First-principles data

Bi migration along the N-terminated Cu(111)/TiN(111) coincidence interface, 4:3 coincidence cell, rotation angle 30°, TiN strained by -2.4% and -2.4% | RPBE (remark: the same calculation in r2SCAN missed its lab check; an idealized interface) | migration energy of the Bi–vacancy pair on Cu sites along [-101]: 1.09 eV | migration energy of the Bi–vacancy pair on Cu sites along [1-21]: 1.09 eV